Simulation summary

Formula	Functional	Remark	ΔE‡ from the separately adsorbed reactants [eV]
the reaction HF* + O* → OH* + F* on Rh(100)	r²SCAN+rVV10//rev-vdW-DF2	the same calculation in rev-vdW-DF2 missed its lab check; a lower minimum lies just before the saddle; the saddle is mainly another motion than the bond's breaking; the top lies below the separated reactants or products	-0.05